Calculated properties

Q: What does r2SCAN+U give for UCeO4 [R-3m]?
A: The calculated density is 8.90 g/cm3 and the E_hull (compound itself excluded from the hull) is -9 meV per atom.

Task: estimate the r2SCAN+rVV10 result for SnPt4CoSe12 [C2/m] (no spin).
Answer: calculated density 8.21 g/cm3, atomization energy per atom 4.05 eV atom⁻¹ and density of states at the Fermi level 0.202 per eV per atom

Task: estimate the r2SCAN+U result for Bi2CoFeO6 [Cm].
Answer: calculated density 7.84 g/cm3 and E_hull (compound itself excluded from the hull) 33 meV per atom

Task: estimate the r2SCAN result for ZnPt(CN)4 [P4/nmm].
Answer: calculated density 3.38 g/cm3, E_hull (compound itself excluded from the hull) 240 meV per atom and atomization energy per atom 5.57 eV atom⁻¹

Task: estimate the r2SCAN+rVV10 result for Mo3Se4Cl4 [P3m1].
Answer: calculated density 5.17 g/cm3, E_hull (compound itself excluded from the hull) -12 meV per atom and atomization energy per atom 4.07 eV atom⁻¹

Q: What does r2SCAN+rVV10 give for TmTlTe2 [R-3m]?
A: The calculated density is 7.86 g/cm3 and the E_hull (compound itself excluded from the hull) is -50 meV per atom.
In the lab, it shows a density of 7.58 g/cm³ (α-NaFeO2 type, X-ray density).

Q: What does r2SCAN give for TiZn2Ca2N4 [R-3m]?
A: The calculated density is 4.86 g/cm3, the E_hull (compound itself excluded from the hull) is 77 meV per atom and the atomization energy per atom is 4.39 eV atom⁻¹.

Task: estimate the r2SCAN result for Na2FeAgAs2 [P-4m2].
Answer: calculated density 4.87 g/cm3, E_hull (compound itself excluded from the hull) 46 meV per atom and atomization energy per atom 2.90 eV atom⁻¹